YCd5 in F-43m, cubic was studied in r2SCAN+SOC, where its calculated E_gap equals 0.00 eV.
SbAsP6 in R3, rhombohedral was studied in r2SCAN+D4, where its calculated E_gap equals 1.00 eV.
Within DFT (r2SCAN), Ga3Al2P2Bi3 in R3m is found to have a formation energy per atom of -0.13 eV atom⁻¹.
CaNiF6 in R-3, rhombohedral (ε = +4.5% along [1-100], all other strain components zero) was studied in hybrid DFT (HSE06), where its calculated E_gap equals 4.29 eV.